Calculated properties

At the PET-OMat-S (machine-learned potential) level, Zn3PdAg (C2/c) (on the lattice of Ni3PdAg) shows a lowest zone-centre optic mode frequency (negative when imaginary) of 56.96 cm⁻¹.
At the HISS level, AlIn2N2Sb (P3m1) shows a V/N of 19 Å³/atom.
According to SOGGA, K5H4Cl (Immm) has a G_VRH of 10.35 GPa, a Hill-averaged Young's modulus of 25.31 GPa, a polycrystalline Poisson's ratio ν (Hill average) of 0.222, an isotropic aggregate VP of 4.247 km s⁻¹ and a speed of sound (shear waves, polycrystal) of 2.538 km s⁻¹.
According to r2SCAN, the La-Ga compound LaGa2 (Fd-3m) has an electron-phonon coupling constant λ of 0.994 and a conduction-electron mean free path at 300 K of 2.943 nm.